Calculated properties

NbWAl10 (P312, #149), Va_Al^{0} (site 4 of 5), 36-atom cell
functional: PBE
mean outward shift of the defect site's first shell of neighbours: -0.021 Å
largest shift of a host atom: 0.137 Å